Computed values

At the r2SCAN+rVV10 level, WAl$_{31}$Bi$_{16}$P$_{16}$ (space group C2) shows a formation energy from the elements of -0.23 eV per atom.